bare (110) facet of InP, etch step *InCl + Cl2(g) → *InCl-Cl + Cl (on 1 P), where Cl is shared with In (Cl2 splitting its Cl-Cl bond; once the site has reacted with 1 Cl2), cell area 1.47 nm²
functional: r2SCAN+rVV10
remark: the saddle covers only a later part of the step
In-Cl separation at the saddle point (bond formed in the reaction): 2.87 Å
Cl···Cl separation in the transition state, a bond that is broken: 3.31 Å
lower limit of the imaginary vibrational frequency at the transition state: 45 cm-1